corundum (Al2O3), point defect Zn_Al, charge +1, spin 1, about C3 symmetry, nucleus: Al with 6 O at 1.84 to 1.98 Å, 1.9 Å from the atom with the most spin, mean of 3 alike by PBEsol on HSE06 geometries (remark: the sign means little, as η is near 1) → ²⁷Al nuclear quadrupole coupling constant (NQCC) -1.87 MHz